| Compound | Space group | Case | Functional | Remark | Result |
|---|---|---|---|---|---|
| a-In–Ga–Zn–O with cation ratio In:Ga:Zn = 1:2:1 | - | O atom (bonded to 2 In, 1 Ga and 1 Zn; 3.28 Å from the defect) at an O vacancy (charge 0; the missing O was bonded to 1 In and 2 Ga; nearest metals Ga at 1.4 Å, In at 1.7 Å, Ga at 2.9 Å, Zn at 3.3 Å and Ga at 3.4 Å) | r2SCAN meta-GGA | not checked against measurements; a learned potential made the glass; with the core hole its sign may differ | O 1s binding energy shift in the initial-state approximation, relative to the O mean in the pristine film -0.04 eV; initial-state O 1s core-level shift (CLS) from the same atom's binding energy in the pristine structure -0.26 eV |
| substrate-free HfO2 film 8 cation layers thick, cut parallel to the (-101) plane of the monoclinic P21/c crystal | - | 35 Å² surface cell, 1 NH3 added to each of the top and bottom faces | r2SCAN+rVV10 | not checked against measurements | specific surface energy (mean of both faces, relative to the crystal and free NH3 at 0 K) 1.2 J m⁻²; energy with respect to the bulk monoclinic (P21/c) phase and isolated NH3 at 0 K 326.9 meV per cation; energy of adsorption on the initially bare film, per NH3 (negative when energetically favoured) -1.391 eV |
| epsilon-Ti2N | P42/mnm | r2SCAN structure | HSE06 + Boltzmann transport with a constant relaxation time | the same calculation in r2SCAN missed its lab check on Hall coefficients for a constant mean free path; so anisotropic that a polycrystal's value can lie far from the mean | ordinary Hall coefficient R0 at 295 K in a weak field parallel to a (negative for electron-like carriers) -2.79 ×10⁻¹⁰ m³/C; RH (ordinary, B → 0, B ∥ c, T = 295 K, negative if electron-like) 15.3 ×10⁻¹⁰ m³/C; direction-averaged ordinary low-field Hall coefficient RH at 295 K (negative for electrons) 3.23 ×10⁻¹⁰ m³/C |
| low-cristobalite SiO2(101) with 4.9 single silanol groups per square nanometre | - | reaction O-Hf(NEtMe)3* + N2H4 → O-Hf(NEtMe)2(NHNH2)* + HNEtMe (co-reactant's ligand exchange; following O-H* + Hf(NEtMe)4 → O-Hf(NEtMe)3* + HNEtMe; the grafted Hf is bonded to one O and one OH of the surface), lateral cell area of 1.63 nm² | r2SCAN+rVV10 | not checked against measurements | adsorption energy before reaction (negative if bound) -1.11 eV; best-site reaction energy including product desorption, from separated reactants to separated products (best of the sites found) -0.28 eV |
| threefold-coordinated Si with two O and one Si neighbours and an unpaired dangling bond, near the SiO2/Si(001) interface (model 2) | - | 0.9 Å into the amorphous SiO2 from interface 1, total charge 0, reaction: Si• + H2O → Si-OH + H | HISS + transition-state theory with a kT/h prefactor | one path at one site in one model; the bonds that change differ from those named; not checked against measurements | log10 of the ZPE-corrected reverse rate constant in s⁻¹ at 125 °C 1.9; log10 of the ZPE-corrected reverse rate constant in s⁻¹ at 400 °C 6.7 |
| interstitial oxygen in amorphous indium gallium zinc oxide (In:Ga:Zn = 1:3:6) | - | at a site where it rests at charge 0 as a peroxide ion, with O bonded to Zn at 1.97 Å, In at 2.19 Å, and O bonded to Ga at 1.86 Å, Zn at 2.13 Å, Zn at 2.23 Å | HISS | a learned potential made the glass; not checked against measurements, and a related check on crystals missed; a single hole may be bound too weakly; one site in one model; a lower form of another sort isn't counted | Ec − ε(0/1-) 1.01 eV; Ec − ε(1-/2-) 2.37 eV; ε(0/1-) − Ev 2.51 eV; ε(1-/2-) − Ev 1.15 eV |
| a-In–Ga–Zn–O with cation ratio In:Ga:Zn = 3:1:1 | - | O atom (bonded to 2 In and 1 Ga at 1.83 to 2.10 Å), pristine, quenched model 3 | r2SCAN with semicore states | such values missed their lab check; a learned potential made the glass | ¹⁷O quadrupolar coupling constant C_Q 4.06 MHz |
| ion-pair production in the gas phase (e + Mo(CO)(NH3) → CO⁺ + Mo(NH3)⁻ + e) | - | - | r2SCAN-D4//ωB97X-D3(BJ) | not checked against measurements | thermodynamic threshold energy at 0 K 15.14 eV |
| CoCl2 bulk | R-3m | etch reaction CoCl2(s) + PEt3(g) → CoCl2(PEt3)(g) | RPBE//r2SCAN+rVV10 | only r2SCAN+rVV10 has a lab check's verdict; another spin state is close in energy | overall reaction energy per atom removed -0.42 eV |
| bare Cu(111) | - | reaction [C5H7O2]* + AlMe2(OiPr) → Me* + [C5H7O2]AlMe(OiPr)* (AlMe2(OiPr) = isopropoxodimethylaluminium) at a full inhibitor layer of acetylacetone (enol) (bound by Hacac → C5H7O2* + ½ H2; 2.7 per nm²), 1.48 nm² cell, gas at 10 Pa | transition-state theory on optB88-vdW//r2SCAN+rVV10 | not checked against measurements; a product has no bond to the surface, and might desorb; from a constrained structure, not a true saddle; with estimated vibrations | common logarithm of the rate coefficient for the reverse process (per second) at 250 °C 3.6 |
| AlN | P63mc | wurtzite structure, in hydrostatic tension | r2SCAN meta-GGA | - | change in volume at 0.8% average linear strain 2.4 %; change in volume at 2% average linear strain 6.1 %; change in volume at 4% average linear strain 12.5 %; change in volume at 6% average linear strain 19.1 %; change in volume at 8% average linear strain 26.0 %; change in volume at 10% average linear strain 33.1 % |
| reaction in water of the HF2⁻ anion with the silicon nitride model compound Si(NH2)2F-NHSiH3 to break the Si–N bond | - | plus 2 explicit H2O, etchant conc. 1 M, proceeding associatively | ωB97M-V/SMD//B3LYP-D4 | this method missed its lab check; probably overstates the barrier, as another protonated group would leave first; ωB97M-V's Si-N barriers are far below those from measured etch rates | electronic part (gas phase) of the Gibbs activation barrier at 25 °C 76.5 kJ/mol; implicit solvation term in ΔG‡ (25 °C) -14.1 kJ/mol; ΔZPE term of the free-energy barrier ΔG‡ at 25 °C -4.7 kJ/mol; thermal enthalpy part of the Gibbs energy barrier at 25 °C -0.2 kJ/mol; entropy term (-TΔS) of the free energy barrier at 25 °C 0.3 kJ/mol |
| Si0.5Ge0.5(100)-(2×1), with one H on each dimer atom, then modified (added HCl: 1.6 per nm²) | - | recoil ejection of SiH2 from the surface, kick along the outward normal to the group SiH2 as a whole, which has 1 Si-Si and 1 Si-Ge bonds to the surface and whose Si lies 1.87 Å below the highest atom, 1.22 nm² cell at 0 K, one trajectory after a recoil of 5.673 eV | r2SCAN molecular dynamics | - | net spin moment inside the atomic spheres of the SiH2 at 182.15 fs 0.00 μB |
| monoanion [Fe(C6H4O2)2(H2O)2]⁻ in water solution | - | distorted octahedral, sextet, ligand bound by 4 phenolic O; ligand, in any protonation state: catecholate | ωB97M-V/SMD//B3LYP-D4 with no outer waters | - | IAO partial charge of Fe 1.82 e; mean intrinsic atomic orbital charge per catecholate ligand -1.49 e; average H2O ligand charge (IAO) 0.08 e; q_IAO(most positive H) 0.432 e; integrated spin density on Fe 4.24 |
| (-121) twin boundary in the monoclinic phase of ZrO2 | - | - | r2SCAN meta-GGA | from thin grains and few k-points, so it can be tenths of an eV off; the two grains' band edges are offset, which narrows the gap; a lower structure may exist | highest occupied level relative to the bulk VBM 0.02 eV; lowest empty level relative to the bulk CBM 0.13 eV |
| a-In–Ga–Zn–O with cation ratio In:Ga:Zn = 4:2:3 | - | O atom (bonded to 2 In, 1 Ga and 1 Zn; 2.81 Å from the defect) at interstitial H (charge -1; as a hydroxyl; nearest metals Zn at 2.7 Å, Ga at 2.7 Å, Zn at 2.7 Å, In at 2.8 Å and In at 3.0 Å) | r2SCAN meta-GGA | not checked against measurements; a learned potential made the glass; metals trap two of the electrons, and in HSE06 such forms are almost never as stable as charge +1; includes a lasting rearrangement of the glass; without the cell's charged background, about 0.2 eV higher per unit of positive charge; with the core hole its sign may differ | O 1s binding energy shift in the initial-state approximation, relative to the O mean in the pristine film 0.26 eV; initial-state O 1s core-level shift (CLS) from the same atom's binding energy in the pristine structure 0.02 eV |
| the gas-phase dissociative electron attachment e⁻ + c-C4F7 → C4F6⁻ (SMILES FC1(F)[C]C(F)(F)C1(F)F) + F | - | parent molecule: heptafluorocyclobutyl radical | r2SCAN-D4//ωB97X-D3(BJ) | not checked against measurements | thermodynamic threshold energy at 0 K 2.27 eV |
| pristine W(110) compared with an amorphous Si3N4 surface carrying 4.3 NH2 and 4.3 NH groups per nm² | - | initial uptake of tetrakis(dimethylamido)hafnium after the inhibitor bis(dimethylamino)dimethylsilane (100 Pa; a full layer wherever it stays), precursor pressure of 10 Pa | transition-state theory on rev-vdW-DF2//r2SCAN+rVV10 (no better than guessing on published processes) | this method missed its lab check on sticking probabilities; first steps on ideal surfaces, not a film's selectivity; one patch of a glass that a learned potential made; the slab has a lower form; this approach missed its lab check on selectivity; uptake on W(110) may be too high | log10 of the relative uptake rate on W(110) versus Si3N4 at 150 °C -18.3; log10 of the relative uptake rate on W(110) versus Si3N4 at 250 °C -14.8; log10 of the relative uptake rate on W(110) versus Si3N4 at 350 °C -12.5 |
| 5-layer WSe2 with AbA CaC AbA CaC AbA stacking | - | site order: bottom to top, uppercase = anion | HSE06 on r2SCAN+rVV10 geometries | not checked against measurements | absolute Γ-point VBM position (referenced to the vacuum above) -5.261 eV; layer 1 character of the valence-band maximum (bottom layer = 1) 5 %; layer 2 character of the valence-band maximum (bottom layer = 1) 25 %; layer 3 character of the valence-band maximum (bottom layer = 1) 40 %; layer 4 character of the valence-band maximum (bottom layer = 1) 25 %; layer 5 character of the valence-band maximum (bottom layer = 1) 5 % |
| the reaction AlH3F* → AlH2F* + H* on Ru(0001) | - | - | rev-vdW-DF2 | this method missed its lab check | activation energy (Ea) relative to the adsorbed reactant state 0.09 eV |
| clean (110) surface of NiAl | - | C atom (bonded to N and 3 C) of intact adsorbed tBuNH2, 1.08 nm⁻² coverage | r2SCAN ΔSCF on r2SCAN+rVV10 geometries | not checked against measurements; the hole is probably overscreened in this small cell | core-level C 1s binding-energy shift (relative to C bonded to N and 3 C in gaseous tBuNH2, after adding the adsorbate-free surface's work function) 0.06 eV; final-state (screening) part of the C 1s shift (relative to C bonded to N and 3 C in gaseous tBuNH2, after adding the adsorbate-free surface's work function) -1.80 eV |
| gas-phase reaction Rh(EtCp)(cod) → Rh(EtCp) + cod | - | cod: 1,5-cyclooctadiene | a collision-limit estimate on PBE0-D3(BJ) | not checked against measurements | upper bound on log10(k∞/s⁻¹) at 200 °C -17.7; upper bound on log10(k∞/s⁻¹) at 300 °C -10.8; upper bound on log10(k∞/s⁻¹) at 400 °C -6.0 |
| non-crystalline InGaZnO4 | - | Zn atom (bonded to 4 O; 3.54 Å from the defect) at an O vacancy (charge +2; the missing O was bonded to 1 Ga and 3 Zn; nearest metals Zn at 2.1 Å, Zn at 2.1 Å, Ga at 2.1 Å, Zn at 2.3 Å and Ga at 3.1 Å) | HSE06 on r2SCAN geometries | such values missed their lab check; a learned potential made the glass; the sign means little, as η is near 1 | ⁶⁷Zn NQCC (C_Q) 14.7 MHz |
| an isolated pair of neutral P and Tl atoms | - | lowest electronic state found, classical scattering by the repulsive part of the potential, by centre-of-mass energy | scalar-relativistic Hartree-Fock | not checked against measurements | MTCS at 100 eV 4.28 Å²; MTCS at 300 eV 2.65 Å²; MTCS at 1000 eV 1.43 Å²; MTCS at 3000 eV 0.718 Å² |
| Ca5Ir intermetallic | Pnma | r²SCAN geometry, c < a < b setting | DFT (PBEsol) | - | average carrier speed at the Fermi level 3.30 ×10⁵ m/s |
| H2/TiN(100) adsorption system with a bare substrate | - | non-dissociative adsorption, θ = 0.86 nm⁻² | rev-vdW-DF2 | the same calculation in r2SCAN+rVV10 missed its lab check | adsorbate binding energy Eb (more negative = stronger binding) -0.12 eV |
| short-circuited NbN(111)/Pca2_1-Hf0.5Zr0.5O2(001)/NbN(111) heterostructure with each electrode terminated by its N plane | - | cation-ordered monodomain film of 8 cation layers, rocksalt NbN electrodes strained to the film lattice, sharp interfaces, P relative to cubic fluorite | PBEsol with a finer k-mesh on r2SCAN+rVV10 geometries | the same calculation in HSE06 missed its lab check; an electrode reconstructed | electron injection barrier at the electrode from which the polarization points away 1.83 eV; EC − EF at the interface that the polarisation points towards 3.11 eV; hole Schottky barrier height with polarization pointing away from the interface 2.29 eV; Schottky barrier for holes ΦBp (P toward the contact) 1.01 eV |
| the aqueous cleavage of the Si-O bond of SiF3-OSiF3 (a cluster model of SiO2) by water | - | 3 further explicit waters, in pure water, associative path | r2SCAN-D4/SMD//B3LYP-D4 | this method missed its lab check; the change with temperature is unreliable | common logarithm of the transition-state theory (TST) rate per bond per second in pure water at 80 °C 9.1; common logarithm of the transition-state theory (TST) rate per bond per second in pure water at 160 °C 8.4 |
| rutile (titania) | - | aluminum replacing titanium, charge +1, spin 1, about Cs symmetry, nucleus: Ti with 6 O at 1.84 to 2.15 Å, 2.15 Å from the atom with the most spin, mean of 2 alike | r2SCAN on HSE06 geometries | in a test radical the isotropic part was over 25% off the all-electron value | ⁴⁷Ti Fermi contact term a_iso 1.97 MHz; A_dip(⁴⁷Ti) (A∥ = A_iso + 2A_dip) -0.10 MHz |
| amorphous In-Ga-Zn oxide (In:Ga:Zn = 1:1:2) | - | O atom (neighbours Ga at 1.84 Å (which has 4 O), Zn at 1.94 Å (4 O), Zn at 1.94 Å (4 O); 2.58 Å from the defect) at an O vacancy holding one H (charge -1; as H on metal; the missing O was bonded to 1 In and 2 Zn; nearest metals Zn at 1.9 Å, Zn at 2.3 Å, Zn at 2.9 Å, In at 2.9 Å and Zn at 3.3 Å) | r2SCAN meta-GGA | not checked against measurements; a learned potential made the glass; it may ionize in a larger cell; metals trap two of the electrons, and in HSE06 such forms are almost never as stable as charge +1; includes a lasting rearrangement of the glass; without the cell's charged background, about 0.2 eV higher per unit of positive charge; with the core hole its sign may differ | O 1s binding energy shift in the initial-state approximation, relative to the O mean in the pristine film 0.48 eV; initial-state O 1s core-level shift (CLS) from the same atom's binding energy in the pristine structure 0.55 eV |
| gaseous Ga(CF3) | - | name: (trifluoromethyl)gallium | r2SCAN-D4//ωB97X-D3(BJ) | not checked against measurements | adiabatic ionisation energy 8.36 eV; EA (vertical) 0.69 eV; EA (adiabatic) 0.78 eV; negative-ion vertical detachment energy 0.83 eV |
| gaseous SiMe2 | - | name: dimethylsilicon | CCSD(T)//ωB97X-D3(BJ) | not checked against measurements | vertical IE 8.30 eV; adiabatic ionisation energy 7.85 eV; EA (vertical) 0.30 eV; negative-ion vertical detachment energy 0.50 eV |